First-principles data

* a-SiO$_{2}$ with an OH site density of 4.1 sites/nm², bis(cyclopentadienyl)ruthenium adsorbed on a full inhibitor layer of acetic acid (bound by AcOH + OH* → C2H3O2* + H2O; 3.4 per nm²), in-plane cell area 1.45 nm²: transition-state theory on HSE06-D3(BJ)//r2SCAN+rVV10 (remark: not checked against measurements; one patch of a glass that a learned potential made; the slab has a lower form; with estimated vibrations) Arrhenius E$_{a}$ for molecular desorption at 250 °C 0.58 eV, decadic logarithm of the molecular desorption rate constant in s⁻¹ at 150 °C 9.3, decadic logarithm of the molecular desorption rate constant in s⁻¹ at 250 °C 10.7, decadic logarithm of the molecular desorption rate constant in s⁻¹ at 350 °C 11.6
* InGaZnO$_{4}$ (space group P2/m), In monovacancy (V$_\text{In}$), Ga and Zn ordered in rows, charge -2, spin 1/2, on the In site with 6 O at a mean 2.19 Å, about Cs symmetry, nucleus: In with 6 O at 2.11 to 2.29 Å, 3.97 Å from the atom with the most spin, mean of 2 alike: r2SCAN on HSE06 geometries e²Qq/h of ¹¹⁵In -132 MHz, integrated spin magnetization in the atom's Voronoi volume 0.000 electrons